{"formula": "Al2OY4", "sg": "I4/mmm, No. 139", "xc": "HSE06", "remark": "without LO-TO splitting", "top zone-centre optical mode [1/cm]": 438}
{"formula": "ordered Sn2ZnSe0.5Te2.5", "sg": "P3m1, No. 156", "xc": "PET-OMat-S (machine-learned potential)", "remark": "without LO-TO splitting", "top zone-centre optical mode [1/cm]": 152}
{"formula": "AgAlTa", "sg": "Imma, No. 74", "xc": "r2SCAN", "remark": "without LO-TO splitting", "top zone-centre optical mode [1/cm]": 475}
{"formula": "La2O3Y", "sg": "P-3m1, No. 164", "xc": "PBEsol", "remark": "without LO-TO splitting", "top zone-centre optical mode [1/cm]": 373}
{"formula": "BeSeTe3Zn3", "sg": "Cm, No. 8", "xc": "PBEsol", "remark": "without LO-TO splitting", "top zone-centre optical mode [1/cm]": 444}
{"formula": "N6Zn", "sg": "P2_1/c, No. 14", "case": "+0.5% equibiaxial strain in (100)", "xc": "rVV10", "remark": "without LO-TO splitting", "top zone-centre optical mode [1/cm]": 2178}
{"formula": "ordered Al0.25In0.75N", "sg": "P-43m, No. 215", "xc": "MACE-MPA-0 (machine-learned potential)", "remark": "without LO-TO splitting", "top zone-centre optical mode [1/cm]": 622}
{"formula": "rock-salt yttrium(III) nitride", "case": "+3% [001] uniaxial strain, lateral dimensions fixed", "xc": "PET-OMAD-S (machine-learned potential)", "remark": "without LO-TO splitting", "top zone-centre optical mode [1/cm]": 247}
{"formula": "As2Bi3Ga2In3", "sg": "R3m, No. 160", "xc": "r2SCAN", "remark": "without LO-TO splitting", "top zone-centre optical mode [1/cm]": 233}
{"formula": "AgGa2LiTe4", "sg": "I-4, No. 82", "case": "+1.2% axial strain in the [110] direction", "xc": "PET-OMat-S (machine-learned potential)", "remark": "without LO-TO splitting", "top zone-centre optical mode [1/cm]": 298}
{"formula": "BrCl5Cs3Lu", "sg": "P1, No. 1", "xc": "PET-MAD-S 1.6 (machine-learned potential)", "remark": "without LO-TO splitting", "top zone-centre optical mode [1/cm]": 255}
{"formula": "Ge3PtSr", "sg": "I4mm, No. 107", "xc": "r2SCAN", "remark": "without LO-TO splitting", "top zone-centre optical mode [1/cm]": 218}
{"formula": "Ba2ClInO3", "sg": "P4/nmm, No. 129", "xc": "r2SCAN+D3(BJ)", "remark": "without LO-TO splitting", "top zone-centre optical mode [1/cm]": 581}
{"formula": "Ga4AlN4As", "sg": "I-4m2", "case": "at 20 GPa", "xc": "PBEsol", "remark": "without LO-TO splitting", "top zone-centre optical mode [1/cm]": 753}
{"formula": "ordered Cd0.5Zn0.5In2O4", "sg": "R3m, No. 160", "case": "-0.8% equibiaxial strain in (0001)", "xc": "PBEsol", "remark": "without LO-TO splitting", "top zone-centre optical mode [1/cm]": 621}
{"formula": "Al4As4B3P3", "sg": "R3m, No. 160", "xc": "PET-OMAD-S (machine-learned potential)", "remark": "without LO-TO splitting", "top zone-centre optical mode [1/cm]": 703}
{"formula": "AsSb3Se4Te2", "sg": "Pm, No. 6", "xc": "PET-OMat-S+D3(BJ) (machine-learned potential)", "remark": "without LO-TO splitting", "top zone-centre optical mode [1/cm]": 191}
{"formula": "Ga2LuZn", "sg": "P4/mmm, No. 123", "xc": "HSE06", "remark": "without LO-TO splitting", "top zone-centre optical mode [1/cm]": 186}
{"formula": "Mg2Rh3W", "sg": "P4/mmm, No. 123", "xc": "PBEsol", "remark": "without LO-TO splitting", "top zone-centre optical mode [1/cm]": 306}
{"formula": "KLaS2 (potassium lanthanum sulfide)", "sg": "R-3m, No. 166", "case": "+3% axial strain in the [1-100] direction", "xc": "HSE06", "remark": "without LO-TO splitting", "top zone-centre optical mode [1/cm]": 240}
{"formula": "Mg2Cd3ZnSe6", "sg": "C222", "xc": "r2SCAN", "remark": "without LO-TO splitting", "top zone-centre optical mode [1/cm]": 297}
{"formula": "MgCd3Te4", "sg": "Amm2", "xc": "PBEsol", "remark": "without LO-TO splitting", "top zone-centre optical mode [1/cm]": 250}
{"formula": "Hf3TaN", "sg": "Pm-3m", "xc": "r2SCAN", "remark": "without LO-TO splitting", "top zone-centre optical mode [1/cm]": 523}
{"formula": "Rb2TeO4 (rubidium tellurate)", "sg": "I4/mmm, No. 139", "xc": "PBEsol", "remark": "without LO-TO splitting", "top zone-centre optical mode [1/cm]": 698}